scandium-doped HfO2 in the polar Pca2_1 phase, Sc on 6.25% of cation sites with compensating V_O on 1.56% of O sites, (111) film, 0% epitaxial strain, one Hf30Sc2O63 SQS supercell
functional: r²SCAN
remark: not checked against measurements
direction-averaged clamped-strain static permittivity: 21.4
ε⊥ (static, normal to the film plane, fixed strain): 21.2
⟨ε∞⟩: 4.67
ε11^S (static, a = long axis): 19.0
low-frequency dielectric constant along [010], clamped cell: 22.9
static dielectric tensor component ε33 at fixed strain, with 3 along the polar axis c: 22.4